compound & symmetry & method & computed band gap [eV] \\
\hline
CdGa2SiAs4 & I-42m & GW (G₀W₀@r²SCAN) & 1.3 \\